DFT results

Crystal & Symmetry & Functional & Result \\
\hline
FrAgO & I4/mmm & r2SCAN+rVV10 & average Bader volume of Fr 39.5 Å3; average Bader volume of Ag 26.8 Å3; average Bader volume of O 14.8 Å3 \\
La2Pd2Zn3 & C2/m & r2SCAN & average Bader volume of La 23.4 Å3; average Bader volume of Pd 22.5 Å3; average Bader volume of Zn 18.0 Å3 \\
Na3LaHo2Se6 & C2/m & r2SCAN+rVV10 & average Bader volume of Na 9.6 Å3; average Bader volume of La 21.5 Å3; average Bader volume of Ho 16.1 Å3; average Bader volume of Se 38.0 Å3 \\
TaNb6Ru5 & Cmmm & r2SCAN & average Bader volume of Ta 16.7 Å3; average Bader volume of Nb 13.8 Å3; average Bader volume of Ru 18.7 Å3 \\